Simulation summary

Crystal	Symmetry	System	Method	Remark	Result
BiCaS₂Cl	C2/m	-	PBEsol	without LO-TO splitting	top optical phonon 300 cm-1
TaZrSi	P4/nmm	(100) surface plane, slab thickness = 3.8 Å	HSE06	doubtful: it includes the strain energy of another functional's geometry	surface energy 2.52 J/m2
AuSnBi	F-43m	neutral Bi-on-Au antisite, 24-atom cell, from the pure elements	SevenNet-l3i5 (machine-learned potential)	-	defect formation energy 0.67 eV
ordered Sb₂S₀.₅Se₀.₅Te₂	R3m	-	r2SCAN0	doubtful	calculated widest gap near the Fermi level 0.617 eV; calculated gap between filled and empty levels 0.617 eV
elpasolite-type FeLiK₂F₆	-	-	r2SCAN+rVV10	-	calculated widest gap near the Fermi level 2.644 eV; calculated gap between filled and empty levels 2.644 eV
PdCaO₃	Cmcm	-	DD-r2SCANH	-	calculated widest gap near the Fermi level 2.273 eV; calculated gap between filled and empty levels 2.273 eV
ordered Mg₀.₇₅Cd₀.₂₅S	P-43m	-	PBEsol+D3(BJ)	-	shear modulus (Hill average) 15.77 GPa; Young's modulus (Hill average) 43.49 GPa; energy of mixing from CdS and MgS in the F-43m structure -1.012 meV/atom; Poisson's ratio (Hill average) 0.379; longitudinal speed of sound in a polycrystal 5.335 km/s; transverse speed of sound in a polycrystal 2.357 km/s
Fe₂Mg	P6₃/mmc	(10-10) surface plane, slab thickness = 12.4 Å	EAM (force field)	-	surface energy 0.91 J/m2
Ni₂Ir₅Fe₂	C2/m	-	HISS	not the ground state	calculated band gap 0.00 eV
ZnBeSe₂	P-4m2	neutral Be_Zn center, supercell of 32 atoms	PBEsol	-	calculated widest gap near the Fermi level 2.441 eV; calculated gap between filled and empty levels 2.441 eV
Sr₄Sb₂O	I4mm	-	r²SCAN	-	energy of formation -1.83 eV/atom
AuTeSe	P2/c	neutral Au vacancy (4-fold site), 24-atom cell, from the pure elements	PBEsol	-	defect formation energy 0.92 eV
stannite-type SnZnCu₂S₄	-	C_Zn center, substituted fraction x = 1/4	r²SCAN	-	lattice constant a 5.465 Å; lattice constant c 10.30 Å; mean distance from the doped site to its 4 nearest neighbours 1.863 Å; change in volume per atom -2.969 %
Cu₅Ru	C2/m	(100) surface plane, slab thickness = 11.5 Å	optB88-vdW	-	work function 4.99 eV
In₉Rh₂	P2₁/c	-	HSE06	-	calculated band gap 0.00 eV
GaPt₃O₈	R-3m	neutral Gaᵢ center, 24-atom simulation cell, with respect to the elemental phases	optB88-vdW	doubtful: it includes the strain energy of another functional's geometry	defect formation energy -2.40 eV